a-InGaZnO4 model prepared by cooling at 3 K/ps, O atom (bonded to 1 In, 1 Ga and 2 Zn; 2.47 Å from the defect) at interstitial H (charge -1; as a hydroxyl; nearest metals In at 2.5 Å, Zn at 2.6 Å, In at 2.6 Å, Ga at 2.8 Å and Zn at 2.8 Å) by HSE06 on r²SCAN geometries (remark: such values missed their lab check; a learned potential made the glass; it may ionize in a larger cell; metals trap two of the electrons, and in HSE06 such forms are almost never as stable as charge +1) → C_Q(¹⁷O) 3.33 MHz